Computed values

According to r²SCAN, Cu$_2$HgSiSeS$_3$ (Pmn2$_1$) (carriers: holes, per-atom: 0.05) has a r2SCAN superconducting transition temperature at a doping of 0.05 holes per atom of 0.0 K, a r2SCAN-based critical temperature for superconductivity in anisotropic theory under p-type doping of 0.05 holes per atom of 0.0 K, a r2SCAN electron-phonon coupling constant λ at a doping of 0.05 holes per atom of 0.203 and a logarithmic average phonon frequency ω$_{log}$ at 0.05 holes per atom in r2SCAN of 13.4 meV.
According to r²SCAN, HfSe$_2$S (P2$_1$/m) (carriers: holes, per-atom: 0.05) has a r2SCAN superconducting transition temperature at a doping of 0.05 holes per atom of 6.4 K, a r2SCAN-based critical temperature for superconductivity in anisotropic theory under p-type doping of 0.05 holes per atom of 6.5 K, a r2SCAN electron-phonon coupling constant λ at a doping of 0.05 holes per atom of 0.97 and a logarithmic average phonon frequency ω$_{log}$ at 0.05 holes per atom in r2SCAN of 8.3 meV.